At the PBEsol level, orthorhombic Ba2La2Cu2S4TeSe (No. 38) shows a calculated band gap of 0.95 eV. According to r²SCAN+SOC, monoclinic RaSnCl5F (No. 8) has an electron effective mass of 0.53 m_e.